According to DFT (PBEsol), CrMn3Zn4 in P4/mmm (remark: not the ground state) has a calculated E_g of 0.00 eV.

According to DFT (PBEsol), ScHf5 in P-62m has a cell volume per atom of 21.7 A^3/atom.

According to PBEsol+D3(BJ), In3PAsSb in P3m1 has an E_form of -0.06 eV/atom.

At the r2SCAN meta-GGA level, NbN in Fm-3m (remark: doubtful) shows an electronic density of states near the Fermi level (within about 0.2 eV) of 0.432 states/eV per atom.